compound; method; remark; nearest-neighbour distance to Co at the preferred adsorption site [Å]; vertical distance above the outermost atom of the clean surface, at the minimum-energy site [Å]; Bader charge at the preferred adsorption site [e]; abs(μ_spin) on the adatom (Hirshfeld, lowest site) [μ_B]
lone Cu adatom on the Pb-alloyed Co(0001) surface, with Pb in 25% of top-layer sites; RPBE; the added element's arrangement is assumed; 2.48; 0.73; -0.06; 0.03